Simulation summary

Sc7GaN7 in Cmcm was studied in DFT-r2SCAN, where its net spin moment equals 0.0 Bohr magnetons per atom.
Within r²SCAN+U+rVV10, triclinic Ti16GdGe15O48 in P1, no. 1 (remark: the magnetic order is undecided) is found to have a net spin moment of 0.1 Bohr magnetons per atom.
Ba16LaCu7PaTe7O48 in Cmmm was studied in r²SCAN+U (remark: the magnetic order is undecided), where its net spin moment equals 0.0 Bohr magnetons per atom.
orthorhombic Cu2Si2O5 in Ccc2, no. 37 was studied in r²SCAN+U+rVV10, where its net spin moment equals 0.0 Bohr magnetons per atom.
monoclinic LiNbO2 (lithium niobite) in Cm, no. 8 was studied in DFT-r2SCAN, where its net spin moment equals 0.0 Bohr magnetons per atom.
rhombohedral PtAgO3 in R-3, no. 148 was studied in DFT-r2SCAN, where its net spin moment equals 0.0 Bohr magnetons per atom.
cubic SnRuTi2 in F-43m, no. 216 was studied in DFT-r2SCAN, where its net spin moment equals 0.5 Bohr magnetons per atom.
Within DFT-r2SCAN, trigonal Ba2AlNbO6 (barium aluminum niobate) in P-3m1, no. 164 is found to have a net spin moment of 0.0 Bohr magnetons per atom.
CsAu in Pm-3m was studied in r²SCAN+rVV10, where its net spin moment equals 0.0 Bohr magnetons per atom.
monoclinic WAlO4F in C2/c, no. 15 was studied in DFT-r2SCAN, where its net spin moment equals 0.0 Bohr magnetons per atom.
monoclinic SnTi3O8 in P2, no. 3 was studied in r²SCAN+U, where its net spin moment equals 0.0 Bohr magnetons per atom.
monoclinic K4Mo2O6S2·3H2O in C2/c, no. 15 was studied in DFT-r2SCAN, where its net spin moment equals 0.0 Bohr magnetons per atom.